Within RPBE//rev-vdW-DF2, the reaction RuO(dmbd)* → Ru(dmbd)* + O* on Ru(0001) (dmbd: 2,3-dimethylbutadiene) (remark: this method puts whole depositions too far uphill) is found to have a reaction energy for separately adsorbed reactants and products of -0.73 eV.
Within rev-vdW-DF2, the reaction SiH2N(CH3)2* → N(CH3)2* + SiH2* on Mo(111) (remark: not checked against measurements) is found to have a reaction energy for separately adsorbed reactants and products of -0.06 eV.
Within ωB97M-V//r2SCAN+rVV10, the reaction [C2H2N3]* + Ru(tmm)(CO)3 → [C2H2N3]Ru(tmm)(CO)2* + CO (Ru(tmm)(CO)3 = tricarbonyl(trimethylenemethane)ruthenium) at a full inhibitor layer of 1,2,4-triazole (bound by triazole + OH* → C2H2N3* + H2O; 3.4 per nm²) on amorphous SiO2 with 4.1 OH per nm² (1.45 nm² cell) (remark: not checked against measurements; one patch of a glass that a learned potential made; the slab has a lower form) is found to have a reaction energy to the adsorbed products, relative to the separated reactants of 0.11 eV and a ΔE, separated reactants → separated products of 0.29 eV.